Computed values

HSE06 (relaxed in HSE06) run on interstitial hydrogen in amorphous indium gallium magnesium oxide (In:Ga:Mg = 1:1:1), sample #5, 154 atoms (remark: a learned potential made the glass; the activation energy is too high, to judge by measurements on In-Ga-Zn oxides) finished: long-range migration barrier from the deepest site (charge +1) = 1.99 eV